First-principles data

r²SCAN ΔSCF run on 2H-AlN, C–Y defect pair (C(N)–Y(Al)), charge +3, atom: Al with 4 N at 1.81 to 2.28 Å and 1 C at 1.99 Å, 2.0 Å from the defect (remark: such values missed their lab check, which had only other elements) finished: screening contribution to the Al 2p binding-energy shift with respect to the pristine crystal = -0.15 eV